DFT results

trigonal Cs3NaMo2O8 [P-3m1] by r2SCAN -> strongest infrared line wavenumber 822 cm^-1, IIR of the strongest band 2608 km/mol, ΣI_IR 5402 km/mol, highest infrared-active longitudinal optical mode frequency 930 cm^-1
monoclinic Tb4N2Se3 [C2/m] by r2SCAN -> strongest infrared line wavenumber 574 cm^-1, IIR of the strongest band 3391 km/mol, ΣI_IR 7845 km/mol, highest infrared-active longitudinal optical mode frequency 683 cm^-1
cubic Ga4SbAs3 [P-43m] by r2SCAN+rVV10 and r2SCAN -> strongest infrared line wavenumber 256 cm^-1, IIR of the strongest band 1314 km/mol, ΣI_IR 1338 km/mol, highest infrared-active longitudinal optical mode frequency 273 cm^-1
half-Heusler HfPdSn by r2SCAN -> strongest infrared line wavenumber 189 cm^-1, IIR of the strongest band 388 km/mol, ΣI_IR 489 km/mol, highest infrared-active longitudinal optical mode frequency 206 cm^-1
rhombohedral Ca2AsI [R-3m] by r2SCAN+rVV10 and r2SCAN -> strongest infrared line wavenumber 198 cm^-1, IIR of the strongest band 775 km/mol, ΣI_IR 1102 km/mol, highest infrared-active longitudinal optical mode frequency 259 cm^-1
orthorhombic K2NaGaP2 [Ibam] by r2SCAN+rVV10 and r2SCAN -> strongest infrared line wavenumber 240 cm^-1, IIR of the strongest band 888 km/mol, ΣI_IR 1850 km/mol, highest infrared-active longitudinal optical mode frequency 322 cm^-1
tetragonal Ba2OTe [P4/nmm] by r2SCAN+rVV10 and r2SCAN -> strongest infrared line wavenumber 218 cm^-1, IIR of the strongest band 1086 km/mol, ΣI_IR 2056 km/mol, highest infrared-active longitudinal optical mode frequency 433 cm^-1
rutile magnesium fluoride by r2SCAN -> strongest infrared line wavenumber 461 cm^-1, IIR of the strongest band 326 km/mol, ΣI_IR 804 km/mol, highest infrared-active longitudinal optical mode frequency 623 cm^-1
double perovskite Ca2MnWO6 by r2SCAN+U and HSE06 -> strongest infrared line wavenumber 564 cm^-1, IIR of the strongest band 1224 km/mol, ΣI_IR 10878 km/mol, highest infrared-active longitudinal optical mode frequency 746 cm^-1
triclinic Hg2CdO2(SeO4) [P-1] by r2SCAN -> strongest infrared line wavenumber 631 cm^-1, IIR of the strongest band 820 km/mol, ΣI_IR 4347 km/mol, highest infrared-active longitudinal optical mode frequency 901 cm^-1
BaSnS2 [Pm] by r2SCAN+rVV10 and r2SCAN -> strongest infrared line wavenumber 140 cm^-1, IIR of the strongest band 850 km/mol, ΣI_IR 1830 km/mol, highest infrared-active longitudinal optical mode frequency 338 cm^-1
tetragonal KPrTe4 [P4/nbm] by r2SCAN+rVV10 and r2SCAN -> strongest infrared line wavenumber 132 cm^-1, IIR of the strongest band 404 km/mol, ΣI_IR 572 km/mol, highest infrared-active longitudinal optical mode frequency 174 cm^-1
rhombohedral lutetium(III) sulfide [R-3c] by r2SCAN -> strongest infrared line wavenumber 236 cm^-1, IIR of the strongest band 980 km/mol, ΣI_IR 2519 km/mol, highest infrared-active longitudinal optical mode frequency 338 cm^-1
Ni2SiO4 [Fd-3m] by PBEsol+U -> strongest infrared line wavenumber 786 cm^-1, IIR of the strongest band 3189 km/mol, ΣI_IR 4917 km/mol, highest infrared-active longitudinal optical mode frequency 920 cm^-1
olivine-type Mg2SnSe4 by r2SCAN+rVV10 and r2SCAN -> strongest infrared line wavenumber 233 cm^-1, IIR of the strongest band 358 km/mol, ΣI_IR 2223 km/mol, highest infrared-active longitudinal optical mode frequency 321 cm^-1
monoclinic Ba2InF7 [P2_1/c] by r2SCAN -> strongest infrared line wavenumber 238 cm^-1, IIR of the strongest band 367 km/mol, ΣI_IR 2219 km/mol, highest infrared-active longitudinal optical mode frequency 457 cm^-1